Within transition-state theory on rev-vdW-DF2//r2SCAN+rVV10, Mo(CO)6 adsorbed on a full inhibitor layer of butanethiol (bound by BuSH → C4H9S* + ½ H2; 5.9 per nm²) on clean Mo(110) surface (lateral cell area 1.54 nm², under 10 Pa of gas) (remark: not checked against measurements; with estimated vibrations) is found to have a log10 of the equilibrium fractional coverage by the intact molecule at 250 °C, ignoring reactions of -10.4.

Within transition-state theory on r2SCAN+rVV10, tetrakis(dimethylamido)hafnium adsorbed on a full inhibitor layer of 2,2,6,6-tetramethyl-3,5-heptanedione (enol) (bound by Hthd + NH2* → C11H19O2* + NH3; 1.7 per nm²), less one molecule per cell, on a-Si₃N₄ with 4.3 NH₂/nm² and 4.3 NH/nm² (lateral cell area 1.16 nm², under 10 Pa of gas) (remark: not checked against measurements; one patch of a glass that a learned potential made; the reference layer relaxed to a lower form; the slab has a lower form; with estimated vibrations) is found to have a log10 of the equilibrium fractional coverage by the intact molecule at 250 °C, ignoring reactions of -6.0.